Relaxed structures from a DFT study of interstitial O near the interface of SiO2 on 4H-SiC(11-20)

They can include metastable forms and reference structures, such as a clean host or a free molecule. Learned potentials proposed many of the starting structures, and made any amorphous part.

A periodic cell (C80H4O58Si106, charge -1, net moment 1 μB), relaxed in r2SCAN:
248
Lattice="10.6618 0 0 0 10.0772 0 0.455 0.5969 26.1351" pbc="T T T"
C 8.123 2.12 0.542
Si 2.778 0.168 0.64
C 2.804 2.063 0.607
C 4.602 7.154 0.57
Si 8.13 0.238 0.733
Si 6.341 2.775 0.748
Si 9.847 5.344 0.711
C 10.052 7.21 0.746
Si 6.438 7.695 0.679
C 6.43 9.576 0.653
Si 1.001 2.634 0.77
C 0.882 4.526 0.753
C 6.355 4.618 0.795
C 1.068 9.508 0.768
Si 1.173 7.666 0.875
Si 9.011 2.745 2.136
Si 0.119 0.171 2.23
Si 5.447 0.173 2.164
Si 3.703 2.657 2.177
C 9.001 4.632 2.249
Si 3.747 7.679 2.199
Si 9.046 7.765 2.236
C 3.678 9.604 2.191
C 9.014 9.657 2.245
C 0.111 2.057 2.27
C 5.468 2.057 2.251
Si 1.872 5.164 2.257
Si 7.217 5.241 2.272
C 7.269 7.129 2.272
C 3.576 4.476 2.42
C 1.993 7.028 2.353
Si 2.804 0.153 3.742
C 8.129 2.094 3.728
C 6.352 9.628 3.737
Si 8.124 0.201 3.761
C 2.791 2.044 3.751
Si 1.011 2.681 3.789
Si 6.347 2.696 3.776
C 0.995 4.563 3.818
C 6.349 4.581 3.815
Si 4.587 5.206 3.786
Si 9.891 5.216 3.783
C 4.614 7.1 3.766
C 9.922 7.116 3.788
Si 1.044 7.713 3.808
Si 6.38 7.741 3.778
C 1.029 9.604 3.768
Si 0.134 0.167 5.305
Si 5.463 0.174 5.285
C 0.126 2.059 5.329
C 5.461 2.066 5.32
Si 3.683 2.684 5.29
Si 9.013 2.697 5.288
C 3.684 4.575 5.335
C 9.013 4.584 5.329
Si 1.909 5.203 5.327
Si 7.238 5.213 5.329
C 1.924 7.099 5.346
C 7.254 7.111 5.328
Si 3.701 7.722 5.296
Si 9.026 7.736 5.313
C 3.69 9.61 5.297
C 9.014 9.627 5.307
Si 2.799 0.167 6.834
Si 8.128 0.175 6.841
C 2.794 2.062 6.84
C 8.125 2.07 6.843
C 4.585 7.102 6.844
Si 6.36 7.731 6.848
C 6.351 9.62 6.84
Si 1.016 2.687 6.86
Si 6.347 2.691 6.853
C 1.021 4.576 6.872
C 6.352 4.579 6.872
Si 4.578 5.207 6.859
Si 9.908 5.211 6.854
C 9.915 7.108 6.858
Si 1.03 7.727 6.863
C 1.021 9.616 6.855
C 5.458 2.066 8.4
C 10.788 2.067 8.411
Si 3.68 2.686 8.377
Si 9.012 2.692 8.384
C 3.689 4.575 8.401
C 9.021 4.581 8.395
Si 1.914 5.208 8.402
Si 7.245 5.211 8.396
C 1.919 7.104 8.402
C 7.25 7.106 8.39
Si 3.696 7.726 8.374
Si 9.025 7.731 8.387
C 3.684 9.614 8.383
C 9.014 9.62 8.387
Si 5.461 10.248 8.379
Si 10.791 10.25 8.39
C 2.787 2.059 9.912
C 8.119 2.068 9.931
Si 6.343 2.689 9.941
C 1.028 4.579 9.949
C 6.359 4.578 9.941
Si 4.583 5.205 9.931
Si 9.915 5.21 9.923
C 4.59 7.099 9.907
C 9.922 7.106 9.927
Si 1.032 7.731 9.932
Si 6.366 7.73 9.918
C 1.013 9.623 9.938
C 6.345 9.62 9.926
Si 2.791 10.243 9.92
Si 8.123 10.249 9.921
Si 1.013 2.691 9.952
Si 3.667 2.681 11.442
Si 3.704 7.714 11.434
C 5.444 2.068 11.49
C 10.773 2.082 11.52
Si 9.002 2.693 11.467
C 3.696 4.564 11.471
C 9.034 4.581 11.462
Si 1.929 5.211 11.481
Si 7.256 5.209 11.468
C 1.929 7.106 11.467
C 7.279 7.107 11.45
Si 9.05 7.737 11.463
C 3.677 9.605 11.464
C 9.006 9.624 11.462
Si 5.442 10.253 11.461
Si 10.782 10.259 11.479
C 2.735 2.037 12.926
C 4.648 7.038 12.91
C 8.084 2.05 13.004
Si 6.33 2.69 13.046
C 6.378 4.573 13.027
Si 4.597 5.161 13.012
Si 9.949 5.233 12.976
C 9.954 7.116 13.01
Si 1.073 7.745 13.017
Si 6.383 7.741 12.96
C 0.998 9.622 13.018
C 6.303 9.632 12.997
Si 2.764 10.234 12.999
Si 8.083 10.23 12.994
Si 1.017 2.727 13.07
C 1.081 4.624 13.057
Si 3.566 2.596 14.45
Si 3.858 7.681 14.41
Si 8.972 2.734 14.452
C 9.036 4.613 14.486
Si 7.286 5.302 14.503
C 2.074 7.207 14.541
C 7.262 7.162 14.506
Si 9.021 7.704 14.534
C 3.719 9.522 14.494
C 8.987 9.56 14.476
Si 10.696 10.221 14.519
C 5.355 2.041 14.576
C 10.717 2.039 14.597
C 3.724 4.5 14.6
Si 1.991 5.327 14.607
Si 5.447 10.222 14.591
H 8.496 9.936 15.381
H 2.869 2.083 15.644
O 4.763 7.263 15.746
O 0.959 5.053 15.835
O 3.058 9.472 15.823
O 6.2 9.466 15.846
O 5.468 2.695 15.891
O 6.437 5.006 15.867
Si 10.014 5.314 15.924
O 9.702 6.925 15.859
O 0.56 9.472 15.871
O 8.445 2.343 15.974
O 0.332 2.429 16.008
Si 4.988 4.289 16.002
Si 6.302 7.818 15.982
Si 1.776 8.404 15.971
Si 9.676 2.805 16.959
O 9.596 4.427 17.227
O 1.62 7.597 17.349
O 4.358 4.631 17.433
O 6.968 7.481 17.425
O 9.671 2.069 18.359
Si 7.185 8.128 18.914
Si 4.561 4.314 19
Si 1.709 7.797 18.951
O 8.608 8.921 18.957
O 5.855 9.032 19.118
O 3.286 8.073 19.175
O 3.997 2.858 19.311
O 6.13 4.342 19.355
O 0.615 8.923 19.362
O 3.75 10.48 19.541
O 1.392 6.472 19.833
Si 4.396 9.053 19.81
Si 9.319 2.125 19.938
O 3.753 5.372 19.882
Si 9.821 9.22 20.018
O 7.278 7.098 20.14
Si 3.327 1.754 20.249
O 1.731 1.979 20.245
O 7.77 2.475 20.17
O 9.689 0.673 20.489
O 10.196 3.214 20.739
Si 6.871 3.717 20.66
Si 2.468 5.714 20.797
Si 1.018 2.962 21.314
O 7.73 4.886 21.34
O 1.785 4.385 21.393
O 9.693 8.396 21.389
O 4.54 8.724 21.373
Si 7.173 6.375 21.593
O 5.784 3.268 21.739
O 3.754 1.758 21.804
O 5.62 6.448 22.029
O 2.999 6.649 22.006
Si 4.384 7.439 22.349
Si 5.019 2.226 22.691
O 1.05 2.243 22.77
O 8.116 6.979 22.763
Si 8.983 8.342 22.842
O 5.945 0.967 23.015
O 7.959 9.543 23.138
O 4.316 8.044 23.831
Si 7.226 0.653 23.959
O 8.193 1.946 23.961
O 10.102 3.724 24.036
O 10.152 8.303 23.959
O 4.554 2.94 24.051
Si 0.886 3.057 24.163
O 2.228 3.959 24.326
O 7.674 4.421 24.415
O 6.124 6.215 24.673
Si 8.72 3.257 24.773
Si 3.612 3.63 25.154
Si 7.668 5.865 25.299
Si 3.964 8.454 25.34
Si 10.266 8.958 25.431
O 6.477 10.474 25.406
O 0.951 9.929 25.546
O 3.836 10.085 25.451
O 9.154 10.132 25.55
O 0.779 2.399 25.645
O 9.338 5.651 25.591
H 6.013 2.879 25.75
O 4.082 5.076 25.695
O 7.819 7.607 25.655
O 2.506 7.785 25.7
H 1.879 5.512 26.025
Si 5.358 6 26.089

A periodic cell (C80H4O58Si106, charge -1, net moment 1 μB), relaxed in r2SCAN:
248
Lattice="10.6618 0 0 0 10.0772 0 0.455 0.5969 26.1351" pbc="T T T"
C 8.135 2.119 0.526
Si 4.621 5.257 0.473
Si 2.794 0.169 0.63
C 2.808 2.065 0.587
C 6.434 9.568 0.649
Si 8.137 0.234 0.723
Si 6.356 2.732 0.741
C 0.893 4.532 0.748
Si 9.876 5.353 0.728
C 4.588 7.154 0.658
C 10.058 7.22 0.744
Si 6.407 7.676 0.677
Si 1.007 2.638 0.758
C 6.367 4.573 0.839
C 1.08 9.514 0.76
Si 1.182 7.672 0.881
Si 9.024 2.751 2.13
Si 0.131 0.184 2.223
Si 5.448 0.183 2.162
C 5.468 2.066 2.245
Si 3.707 2.724 2.153
C 3.708 4.597 2.178
Si 1.932 5.17 2.239
Si 3.739 7.733 2.236
Si 9.058 7.781 2.234
C 3.678 9.639 2.2
C 9.024 9.669 2.238
C 0.12 2.068 2.263
C 9.024 4.64 2.255
Si 7.263 5.268 2.292
C 7.282 7.14 2.262
C 1.997 7.046 2.364
Si 2.81 0.195 3.738
C 2.806 2.086 3.728
C 8.137 2.107 3.719
Si 4.572 5.217 3.726
C 6.361 9.641 3.731
Si 8.132 0.213 3.754
Si 1.024 2.702 3.779
Si 6.355 2.709 3.763
C 1.026 4.581 3.796
C 6.351 4.596 3.796
Si 9.922 5.231 3.782
C 4.619 7.121 3.775
C 9.931 7.132 3.786
Si 1.052 7.732 3.809
Si 6.383 7.755 3.774
C 1.038 9.626 3.765
Si 0.142 0.185 5.3
Si 5.47 0.19 5.279
C 0.137 2.077 5.32
C 5.47 2.083 5.309
Si 3.691 2.708 5.274
Si 9.024 2.712 5.279
C 3.697 4.595 5.3
C 9.026 4.6 5.32
Si 1.922 5.219 5.315
Si 7.247 5.229 5.317
C 1.932 7.116 5.345
C 7.262 7.125 5.321
Si 3.708 7.741 5.297
Si 9.034 7.75 5.309
C 3.696 9.633 5.292
C 9.022 9.642 5.301
Si 2.807 0.185 6.829
Si 8.136 0.19 6.835
C 2.804 2.08 6.829
C 8.134 2.084 6.835
Si 6.356 2.705 6.843
Si 4.584 5.223 6.834
Si 9.918 5.226 6.847
C 4.592 7.119 6.842
Si 6.367 7.745 6.842
C 1.029 9.632 6.85
C 6.359 9.634 6.834
Si 1.026 2.703 6.851
C 1.031 4.592 6.862
C 6.36 4.593 6.858
C 9.922 7.123 6.854
Si 1.038 7.743 6.86
C 5.467 2.079 8.392
C 10.796 2.081 8.403
Si 3.688 2.701 8.367
Si 9.02 2.705 8.377
C 3.698 4.59 8.385
C 9.029 4.594 8.388
Si 1.922 5.221 8.393
Si 7.252 5.224 8.387
C 1.926 7.118 8.4
C 7.257 7.119 8.385
Si 3.703 7.739 8.371
Si 9.033 7.744 8.383
C 3.692 9.629 8.378
C 9.022 9.634 8.382
Si 5.468 10.261 8.373
Si 10.799 10.264 8.385
C 2.796 2.072 9.904
C 8.127 2.079 9.924
Si 1.021 2.703 9.945
Si 6.351 2.7 9.933
C 1.036 4.59 9.942
C 6.367 4.589 9.933
Si 4.59 5.216 9.92
Si 9.923 5.222 9.918
C 4.597 7.111 9.903
C 9.929 7.118 9.924
Si 1.039 7.742 9.93
Si 6.373 7.741 9.914
C 1.02 9.635 9.934
C 6.353 9.631 9.922
Si 2.799 10.256 9.915
Si 8.131 10.26 9.916
Si 3.675 2.691 11.434
C 7.285 7.116 11.448
Si 3.711 7.724 11.431
C 5.452 2.078 11.484
C 10.78 2.092 11.514
Si 9.01 2.703 11.461
C 3.703 4.574 11.463
C 9.041 4.591 11.457
Si 1.936 5.221 11.476
Si 7.263 5.219 11.463
C 1.935 7.116 11.465
Si 9.057 7.747 11.46
C 3.684 9.614 11.461
C 9.013 9.634 11.458
Si 5.45 10.263 11.458
Si 10.79 10.269 11.475
C 2.743 2.045 12.919
C 4.654 7.046 12.908
C 8.091 2.057 12.997
Si 6.337 2.697 13.041
C 6.384 4.581 13.023
Si 4.603 5.168 13.008
Si 9.955 5.241 12.972
C 9.959 7.124 13.009
Si 6.389 7.748 12.959
Si 1.079 7.753 13.016
C 1.005 9.629 13.015
C 6.311 9.639 12.996
Si 2.772 10.241 12.995
Si 8.09 10.237 12.991
Si 1.025 2.734 13.064
C 1.087 4.632 13.053
Si 3.574 2.602 14.444
Si 8.98 2.74 14.445
Si 3.862 7.687 14.408
C 9.042 4.619 14.483
Si 7.29 5.308 14.501
C 2.078 7.214 14.542
C 7.266 7.168 14.51
Si 9.026 7.71 14.534
C 3.725 9.529 14.492
C 8.993 9.566 14.474
Si 10.704 10.225 14.518
C 5.362 2.046 14.573
C 10.725 2.044 14.59
C 3.73 4.506 14.598
Si 1.996 5.333 14.605
Si 5.455 10.226 14.59
H 8.502 9.943 15.379
H 2.875 2.087 15.637
O 4.763 7.265 15.744
O 0.964 5.059 15.833
O 3.065 9.48 15.822
O 6.204 9.467 15.848
O 5.473 2.699 15.889
O 6.439 5.01 15.866
Si 10.018 5.317 15.923
O 9.706 6.928 15.861
O 0.566 9.474 15.872
O 8.451 2.346 15.966
O 0.34 2.435 16.001
Si 4.99 4.291 16.002
Si 6.3 7.819 15.987
Si 1.786 8.41 15.976
Si 9.683 2.803 16.951
O 9.603 4.425 17.226
O 4.361 4.62 17.44
O 6.944 7.47 17.44
O 1.646 7.607 17.361
O 9.677 2.05 18.343
Si 7.167 8.107 18.934
Si 4.567 4.278 19.002
Si 1.726 7.776 18.967
O 8.609 8.861 18.97
O 5.855 9.039 19.136
O 3.302 8.041 19.215
O 4.029 2.805 19.293
O 6.137 4.332 19.355
O 0.62 8.889 19.384
O 3.742 10.434 19.644
O 1.408 6.446 19.844
Si 9.318 2.097 19.919
O 3.753 5.311 19.911
Si 4.412 9.012 19.863
Si 9.819 9.184 20.025
O 7.771 2.453 20.148
O 1.738 1.979 20.237
O 7.207 7.092 20.182
Si 3.332 1.747 20.269
O 9.682 0.643 20.472
O 10.187 3.188 20.722
Si 6.89 3.703 20.651
Si 2.469 5.679 20.819
Si 1.003 2.938 21.314
O 7.763 4.871 21.322
O 1.757 4.365 21.413
O 9.675 8.367 21.399
O 4.605 8.627 21.412
Si 7.174 6.339 21.622
O 5.814 3.26 21.741
O 3.739 1.81 21.828
O 3.015 6.603 22.034
O 5.645 6.342 22.154
Si 4.409 7.361 22.405
Si 5.025 2.243 22.701
O 1 2.193 22.758
O 8.094 6.972 22.798
Si 8.972 8.335 22.856
O 5.928 0.96 23.011
O 7.959 9.549 23.139
O 8.16 1.971 23.948
O 4.395 7.949 23.895
Si 7.215 0.66 23.953
O 10.097 3.726 24.02
O 10.15 8.296 23.962
Si 0.865 3.023 24.149
O 4.583 2.966 24.059
O 2.212 3.907 24.267
O 7.699 4.479 24.387
Si 8.711 3.279 24.753
Si 3.586 3.641 25.129
O 6.02 5.999 25.095
Si 7.681 5.861 25.355
Si 3.99 8.397 25.388
Si 10.284 8.966 25.426
O 6.482 10.478 25.404
O 0.965 9.935 25.535
O 3.863 10.037 25.469
O 9.16 10.13 25.538
O 0.759 2.4 25.646
O 3.951 5.105 25.645
O 9.337 5.649 25.634
O 7.763 7.586 25.617
H 6.028 2.887 25.724
O 2.505 7.769 25.708
H 1.877 5.509 26.009

A periodic cell (C80H4O58Si106, net moment 2 μB), relaxed in r2SCAN:
248
Lattice="10.6618 0 0 0 10.0772 0 0.455 0.5969 26.1351" pbc="T T T"
Si 2.792 0.167 0.629
C 2.813 2.076 0.595
C 8.117 2.097 0.554
C 4.571 7.105 0.643
Si 8.123 0.214 0.742
Si 4.59 5.209 0.661
Si 9.846 5.336 0.712
C 10.04 7.204 0.744
Si 6.375 7.663 0.713
C 6.409 9.558 0.651
Si 1.008 2.632 0.757
Si 6.34 2.743 0.754
C 0.89 4.527 0.751
C 6.33 4.599 0.821
C 1.068 9.508 0.756
Si 1.164 7.65 0.883
Si 9.013 2.729 2.139
Si 0.116 0.167 2.237
Si 5.436 0.177 2.173
Si 3.695 2.691 2.174
C 3.676 4.574 2.218
Si 3.725 7.719 2.236
Si 9.042 7.76 2.243
C 3.665 9.624 2.202
C 0.115 2.053 2.262
C 5.456 2.058 2.265
C 9.014 4.62 2.254
Si 1.893 5.164 2.256
Si 7.238 5.229 2.285
C 7.267 7.118 2.278
C 9.014 9.649 2.251
C 1.984 7.037 2.369
C 2.794 2.069 3.741
C 8.13 2.091 3.73
C 6.35 9.626 3.735
Si 2.8 0.176 3.751
Si 8.122 0.198 3.769
Si 1.012 2.685 3.787
Si 6.347 2.695 3.78
C 1.012 4.565 3.807
C 6.341 4.58 3.814
Si 4.568 5.208 3.762
Si 9.905 5.215 3.785
C 4.607 7.108 3.777
C 9.92 7.114 3.79
Si 1.038 7.72 3.822
Si 6.375 7.739 3.788
C 1.028 9.611 3.77
Si 0.132 0.173 5.312
Si 5.461 0.176 5.291
C 0.127 2.063 5.326
C 5.461 2.067 5.322
Si 3.683 2.693 5.287
Si 9.015 2.699 5.29
C 3.685 4.581 5.314
C 9.017 4.585 5.325
Si 1.911 5.208 5.327
Si 7.24 5.217 5.329
C 7.253 7.111 5.33
Si 3.699 7.73 5.306
Si 9.025 7.736 5.319
C 3.687 9.62 5.298
C 9.014 9.628 5.308
C 1.922 7.103 5.35
Si 2.799 0.174 6.839
Si 8.128 0.178 6.846
C 2.796 2.068 6.836
C 8.127 2.072 6.842
Si 4.578 5.213 6.848
C 4.585 7.108 6.845
C 6.352 9.622 6.839
Si 1.018 2.693 6.859
Si 6.35 2.695 6.854
C 1.023 4.58 6.868
C 6.353 4.582 6.868
Si 9.91 5.216 6.855
C 9.916 7.111 6.858
Si 1.03 7.732 6.869
Si 6.36 7.734 6.853
C 1.021 9.621 6.854
C 5.459 2.07 8.398
C 10.789 2.072 8.408
Si 3.682 2.693 8.374
Si 9.015 2.698 8.385
C 3.691 4.581 8.391
C 9.023 4.585 8.392
Si 1.916 5.214 8.401
Si 7.248 5.216 8.395
C 1.921 7.11 8.403
C 7.252 7.11 8.389
Si 3.696 7.731 8.378
Si 9.027 7.735 8.391
C 3.686 9.62 8.382
C 9.016 9.624 8.387
Si 5.461 10.252 8.382
Si 10.792 10.255 8.393
C 2.789 2.065 9.908
C 8.122 2.072 9.928
Si 6.347 2.696 9.938
C 1.031 4.584 9.945
C 6.361 4.583 9.938
Si 4.585 5.212 9.926
Si 9.918 5.217 9.923
C 4.593 7.105 9.906
C 9.925 7.112 9.926
Si 1.034 7.737 9.935
Si 6.368 7.734 9.92
C 1.015 9.629 9.937
C 6.348 9.624 9.924
Si 2.793 10.249 9.921
Si 8.125 10.254 9.923
Si 1.015 2.698 9.95
Si 3.669 2.689 11.437
C 7.282 7.112 11.448
Si 3.706 7.721 11.435
C 5.445 2.074 11.485
C 10.775 2.088 11.517
Si 9.005 2.701 11.465
C 3.698 4.571 11.465
C 9.037 4.588 11.459
Si 1.931 5.219 11.48
Si 7.26 5.216 11.467
C 1.932 7.112 11.465
Si 9.054 7.743 11.464
C 3.68 9.611 11.462
C 9.009 9.63 11.461
Si 5.445 10.258 11.461
Si 10.785 10.266 11.48
C 2.738 2.043 12.921
C 4.652 7.046 12.908
C 8.084 2.056 13.002
Si 6.332 2.698 13.036
C 6.38 4.578 13.024
Si 4.6 5.169 13.01
Si 9.953 5.241 12.976
C 9.957 7.124 13.008
Si 6.388 7.746 12.959
Si 1.077 7.753 13.017
C 1.001 9.629 13.016
C 6.308 9.638 12.994
Si 2.767 10.241 12.997
Si 8.087 10.236 12.995
Si 1.019 2.736 13.069
C 1.084 4.631 13.054
Si 3.564 2.608 14.446
Si 3.864 7.687 14.411
Si 8.975 2.743 14.45
C 9.04 4.622 14.483
Si 7.291 5.309 14.503
C 2.08 7.218 14.537
C 7.266 7.169 14.504
Si 9.025 7.711 14.535
C 3.721 9.533 14.492
C 8.99 9.568 14.476
Si 10.7 10.228 14.52
C 5.357 2.046 14.579
C 10.72 2.047 14.596
C 3.728 4.508 14.596
Si 1.994 5.337 14.607
Si 5.457 10.226 14.588
H 8.501 9.944 15.382
H 2.871 2.091 15.641
O 4.768 7.271 15.744
O 0.963 5.062 15.832
O 3.063 9.485 15.815
O 6.206 9.475 15.842
O 5.482 2.701 15.877
O 6.441 5.01 15.865
Si 10.018 5.323 15.925
O 9.707 6.934 15.857
O 0.565 9.479 15.871
O 0.332 2.44 16.002
O 8.445 2.351 15.968
Si 4.989 4.298 16
Si 6.307 7.827 15.981
Si 1.783 8.414 15.971
Si 9.675 2.814 16.956
O 9.597 4.436 17.224
O 1.643 7.599 17.343
O 4.356 4.621 17.43
O 6.979 7.496 17.418
O 9.665 2.075 18.352
Si 1.73 7.798 18.945
Si 7.201 8.133 18.911
Si 4.554 4.294 18.998
O 8.626 8.922 18.962
O 5.871 9.036 19.137
O 3.313 8.043 19.177
O 3.997 2.834 19.298
O 0.645 8.94 19.339
O 6.122 4.321 19.357
O 3.723 10.454 19.525
O 1.394 6.48 19.83
Si 4.404 9.044 19.814
Si 9.316 2.13 19.93
O 3.745 5.348 19.881
Si 9.853 9.234 20.002
O 7.295 7.069 20.105
Si 3.313 1.733 20.231
O 1.722 1.987 20.242
O 7.763 2.454 20.173
O 9.71 0.684 20.479
O 10.184 3.228 20.729
Si 6.86 3.694 20.66
Si 2.466 5.717 20.793
Si 1.007 2.978 21.302
O 7.717 4.859 21.346
O 1.772 4.398 21.397
O 9.76 8.426 21.385
O 4.539 8.731 21.385
Si 7.189 6.364 21.564
O 5.777 3.239 21.745
O 3.748 1.714 21.785
O 5.635 6.451 22.009
O 3.009 6.645 22.002
Si 4.392 7.433 22.346
Si 5.007 2.182 22.673
O 8.175 6.969 22.689
O 1.031 2.277 22.771
Si 9.016 8.334 22.811
O 5.946 0.931 23.008
O 7.976 9.517 23.144
O 4.324 8.004 23.846
Si 7.226 0.623 23.947
O 8.195 1.917 23.967
O 4.522 2.869 24.04
O 10.159 8.283 23.964
O 10.07 3.744 24.065
Si 0.874 3.094 24.157
O 2.224 3.994 24.333
O 7.592 4.365 24.492
O 6.289 6.368 24.523
Si 8.697 3.229 24.783
Si 3.63 3.642 25.123
Si 7.624 5.821 25.351
Si 3.969 8.373 25.36
Si 10.27 8.945 25.423
O 6.481 10.448 25.407
O 3.86 10.013 25.491
O 0.78 2.407 25.632
O 4.249 5.073 25.558
O 9.287 5.646 25.628
O 0.955 9.931 25.553
O 9.154 10.109 25.563
O 7.713 7.58 25.654
O 2.487 7.748 25.712
H 5.999 2.826 25.774
H 1.88 5.507 26.014

A periodic cell (C80H4O58Si106, charge -2), relaxed in r2SCAN:
248
Lattice="10.6618 0 0 0 10.0772 0 0.455 0.5969 26.1351" pbc="T T T"
Si 2.789 0.147 0.631
C 8.132 2.039 0.578
C 2.824 2.067 0.596
Si 6.354 2.757 0.668
C 0.893 4.511 0.749
C 6.325 4.634 0.711
Si 4.582 5.188 0.682
Si 9.839 5.316 0.682
C 4.561 7.082 0.656
Si 6.374 7.638 0.715
C 6.404 9.525 0.661
Si 8.112 0.17 0.764
Si 1.021 2.617 0.762
C 10.045 7.177 0.775
C 1.072 9.489 0.774
Si 1.162 7.644 0.898
Si 9.012 2.706 2.134
Si 0.118 0.153 2.232
Si 5.444 0.179 2.156
C 5.48 2.065 2.242
Si 3.715 2.673 2.171
C 3.67 4.555 2.22
C 9.001 4.599 2.228
Si 7.222 5.219 2.224
Si 3.722 7.706 2.238
C 3.671 9.615 2.206
C 0.119 2.039 2.265
Si 1.891 5.151 2.255
C 7.263 7.103 2.291
Si 9.037 7.737 2.25
C 9.017 9.622 2.27
C 1.984 7.02 2.383
Si 2.8 0.164 3.745
C 2.798 2.057 3.741
C 8.133 2.077 3.735
C 6.349 9.618 3.737
Si 8.122 0.184 3.769
Si 1.014 2.671 3.782
Si 6.349 2.685 3.76
C 1.006 4.551 3.804
C 6.344 4.572 3.784
Si 4.571 5.195 3.755
Si 9.893 5.197 3.766
C 4.606 7.096 3.783
C 9.917 7.096 3.801
Si 1.034 7.706 3.821
Si 6.375 7.729 3.784
C 1.028 9.599 3.778
Si 0.133 0.162 5.308
Si 5.463 0.169 5.283
C 0.129 2.053 5.328
C 5.464 2.061 5.317
Si 3.686 2.681 5.283
Si 9.013 2.687 5.285
C 3.684 4.571 5.311
C 9.013 4.574 5.318
Si 1.907 5.197 5.319
Si 7.235 5.205 5.306
C 7.25 7.102 5.335
Si 3.698 7.72 5.304
Si 9.022 7.724 5.318
C 3.688 9.61 5.301
C 9.013 9.616 5.316
C 1.921 7.093 5.356
Si 2.8 0.166 6.836
Si 8.128 0.17 6.843
C 2.796 2.061 6.838
C 8.127 2.065 6.844
Si 6.348 2.686 6.847
Si 4.577 5.204 6.842
Si 9.907 5.206 6.845
C 4.584 7.1 6.85
C 6.351 9.616 6.842
Si 1.018 2.684 6.855
C 1.021 4.572 6.867
C 6.353 4.575 6.86
C 9.914 7.102 6.863
Si 1.029 7.723 6.868
Si 6.36 7.726 6.851
C 1.022 9.613 6.859
C 5.461 2.065 8.399
C 10.79 2.066 8.409
Si 3.682 2.686 8.373
Si 9.013 2.691 8.381
C 3.691 4.575 8.392
C 9.022 4.579 8.389
Si 1.915 5.207 8.396
Si 7.245 5.209 8.388
C 1.921 7.103 8.406
C 7.251 7.105 8.396
Si 3.697 7.724 8.378
Si 9.026 7.729 8.39
C 3.686 9.614 8.385
C 9.016 9.619 8.39
Si 5.463 10.247 8.38
Si 10.793 10.249 8.392
C 2.791 2.061 9.911
C 8.122 2.069 9.928
Si 1.016 2.692 9.948
Si 6.345 2.69 9.94
C 1.032 4.58 9.944
C 6.362 4.579 9.938
Si 4.586 5.206 9.927
Si 9.917 5.212 9.918
C 4.593 7.101 9.911
C 9.925 7.108 9.928
Si 1.036 7.732 9.934
Si 6.369 7.73 9.925
C 1.016 9.624 9.939
C 6.348 9.621 9.929
Si 2.795 10.245 9.921
Si 8.126 10.251 9.922
Si 3.671 2.685 11.441
Si 3.71 7.716 11.441
C 5.448 2.072 11.491
C 10.776 2.086 11.514
Si 9.005 2.698 11.462
C 3.7 4.568 11.469
C 9.038 4.586 11.456
Si 1.933 5.215 11.479
Si 7.259 5.213 11.469
C 1.933 7.11 11.466
C 7.282 7.111 11.46
Si 9.054 7.742 11.464
C 3.683 9.608 11.465
C 9.01 9.629 11.462
Si 5.448 10.255 11.467
Si 10.787 10.264 11.479
C 2.741 2.042 12.924
C 4.655 7.042 12.916
C 8.086 2.058 12.995
Si 6.333 2.696 13.049
C 6.383 4.58 13.028
Si 4.602 5.165 13.018
Si 9.953 5.244 12.97
C 9.958 7.127 13.008
Si 6.39 7.744 12.98
Si 1.081 7.752 13.019
C 1.004 9.629 13.017
C 6.31 9.636 13.003
Si 2.773 10.239 13.001
Si 8.087 10.238 12.995
Si 1.022 2.734 13.064
C 1.085 4.631 13.052
Si 8.977 2.75 14.437
Si 3.873 7.687 14.424
Si 3.573 2.6 14.451
C 9.042 4.631 14.475
Si 7.286 5.313 14.513
C 2.085 7.216 14.534
C 7.263 7.173 14.534
Si 9.02 7.718 14.534
C 3.729 9.529 14.492
C 8.992 9.573 14.474
Si 10.703 10.23 14.52
C 5.361 2.042 14.578
C 10.72 2.052 14.584
C 3.73 4.502 14.604
Si 2.001 5.336 14.605
Si 5.459 10.222 14.605
H 8.5 9.946 15.38
H 2.87 2.082 15.639
O 0.964 5.069 15.826
O 9.722 6.952 15.847
O 4.771 7.273 15.759
O 3.063 9.485 15.815
O 5.461 2.688 15.895
O 6.435 4.995 15.868
Si 10.022 5.344 15.912
O 0.57 9.479 15.866
O 6.207 9.472 15.861
O 8.444 2.368 15.953
O 0.33 2.465 15.983
Si 4.985 4.283 16.028
Si 1.787 8.41 15.972
Si 6.312 7.824 16.056
Si 9.673 2.85 16.934
O 9.584 4.469 17.205
O 1.663 7.583 17.332
O 4.34 4.6 17.45
O 6.956 7.474 17.491
O 9.688 2.137 18.328
Si 1.718 7.838 18.938
Si 4.506 4.329 19.045
Si 7.143 7.919 19.112
O 3.292 8.095 19.18
O 8.645 8.589 19.229
O 0.631 9.002 19.234
O 5.9 8.997 19.22
O 3.908 2.887 19.372
O 6.061 4.358 19.405
O 3.816 10.482 19.54
O 1.332 6.536 19.827
Si 9.248 2.164 19.887
O 3.657 5.412 19.851
Si 4.423 9.035 19.863
O 7.72 2.558 20.093
Si 9.899 9.222 20.058
O 6.964 6.836 20.228
O 9.502 0.673 20.321
Si 3.312 1.712 20.277
O 1.707 1.912 20.279
O 10.161 3.179 20.739
Si 6.819 3.751 20.708
Si 2.388 5.743 20.789
Si 0.987 2.944 21.297
O 1.724 4.382 21.344
O 4.45 8.715 21.44
O 7.66 4.792 21.548
O 10.253 8.825 21.58
O 5.713 3.161 21.707
O 3.725 1.638 21.839
Si 7.153 6.294 21.997
O 5.468 6.352 22.043
O 2.881 6.66 22.025
O 8.575 7.133 22.023
Si 4.312 7.383 22.366
Si 5.015 2.114 22.687
Si 9.208 8.386 22.739
O 1.039 2.273 22.777
O 5.996 0.891 23.011
O 8.03 9.429 23.154
O 7.145 6.297 23.708
O 4.34 7.91 23.897
Si 7.277 10.617 23.947
O 8.28 1.812 23.968
O 10.168 8.181 24.037
O 4.527 2.815 24.052
O 10.07 3.704 24.088
Si 0.887 3.084 24.163
O 2.242 3.983 24.332
O 7.548 4.167 24.672
Si 8.729 3.117 24.821
Si 3.654 3.631 25.118
Si 7.684 5.844 25.163
Si 3.962 8.346 25.382
O 6.498 10.408 25.398
O 4.29 5.074 25.523
Si 10.273 8.907 25.453
O 3.858 9.989 25.494
O 0.809 2.386 25.633
O 9.324 5.643 25.566
O 0.951 9.895 25.559
O 9.148 10.056 25.597
O 7.67 7.544 25.679
O 2.482 7.72 25.735
H 5.944 2.727 25.81
H 1.891 5.489 26.016
